Formula	Symmetry	System	Method	Remark	Adsorption energy ΔE<sub>ads</sub> of H<sub>2</sub>S dissociated into neighboring fragments, calculated with r2SCAN [eV]
CoNi<sub>2</sub>	P6<sub>3</sub>/mmc	(0001) surface	r²SCAN	on (0001), next to Ni	-1.54